Computed values

Calculations on WMo3Te2Se2S4 (P3m1) with r2SCAN+rVV10 yield a bulk modulus of 53 GPa.
Calculations on C8H6Cl2Cu2N4 (P21/c) with r2SCAN+rVV10 yield a bulk modulus of 21 GPa.
Calculations on Ta6C3N (R3) with DFT-r2SCAN yield a bulk modulus of 302 GPa.
Calculations on Sc5RhGa4 (P4/mmm) with DFT-r2SCAN yield a bulk modulus of 93 GPa.